Calculated properties

crystal & symmetry & method & remark & theoretical band gap [eV] \\
\hline
Ge2P2Se6 & Pc & HSE06 & - & 2.2 \\
TbAgCr2O8 & I-4m2 & r2SCAN & 4f levels left out & 1.3 \\
Zn5Mg2 & Ibam & r2SCAN & - & 0.0 \\
Cr2KRb3Cl9 & P-3m1 & HSE06 & - & 0.6 \\
PaMnSi2O8 & I-4m2 & HSE06 & - & 0.9 \\
C9H15N3O6S & P-1 & HSE06 & - & 3.2 \\
NaLi3Pa2Te6 & C2/m & HSE06 & - & 1.5 \\
CePbKCl6 & P-31c & HSE06 & - & 4.9 \\
NiSrBaF6 & P-31c & HSE06 & - & 6.5 \\
Zr4EuLa3O14 & R-3m & HSE06 & - & 3.0 \\
MoNb2O8 & P1 & HSE06 & - & 3.3 \\
K2SnBi & Pbcm & r²SCAN+rVV10 & - & 0.0 \\
OsCs2Cl6 & I4/mmm & r²SCAN+rVV10 & - & 0.4 \\
PbAgSm & P63mc & HSE06 & 4f levels left out & 0.0 \\
ZnBaRbF6 & Imma & HSE06 & - & 1.6 \\
NH4(H2O2)F & Pnma & HSE06 & - & 6.3 \\
SmLa2K3Te6 & C2/m & HSE06 & 4f levels left out & 2.1 \\
SrP2S6 & C2/c & HSE06 & - & 3.0 \\
FeVP2O8 & P21/m & HSE06 & - & 2.2 \\
Hg4BeSe5 & I-4 & GW (G0W0 from HSE06) & - & 0.8 \\
RhPt3Ge2 & Pmc21 & r2SCAN & - & 0.0 \\
IrCoTlCl6 & C2 & HSE06 & - & 3.3 \\
Tl2LiRb3I6 & C2/m & r²SCAN+rVV10 & - & 3.4 \\
Ni5Ba & P6/mmm & r2SCAN & - & 0.0 \\
Rh2BaGe2 & P21/c & HSE06 & - & 0.0 \\
Sr3CaY3Se8 & R-3m & r²SCAN+rVV10 & - & 0.0 \\
InNa3Rb2Br6 & C2/m & HSE06 & - & 3.7 \\
TmCoC & P42/mmc & r2SCAN & 4f levels left out & 0.0 \\
Y13Gd3O24 & P1 & HSE06 & - & 5.5 \\
La6C2NCl3 & C2/m & HSE06 & - & 0.0 \\
Rb2UBr4Cl2 & C2/m & HSE06 & - & 3.0 \\
NdLaCl6 & P-6 & HSE06 & 4f levels left out & 5.7 \\